We ran HSE06 on H at the O position in ferroelectric orthorhombic hafnium oxide (4a site, nearest neighbours 4 Hf + 3 O, d_avg = 2.33 Å) (remark: the carriers may be the host's own; the host's gap may be too narrow; this method missed its lab check) and found that its (+/−) defect level above the top of the valence band is 4.96 eV and its (+/−) defect level below the bottom of the conduction band is 1.12 eV.
We ran r2SCAN on Mo at the Si position in 4H-silicon carbide (minimum-energy configuration at every charge state) (remark: not checked against measurements) and found that its (+/0) defect level above the top of the valence band is 0.86 eV, its linear pressure coefficient of ε(+1/0) − E_VBM is 9 meV/GPa and its linear pressure coefficient of E_CBM − ε(+1/0) is -7 meV/GPa.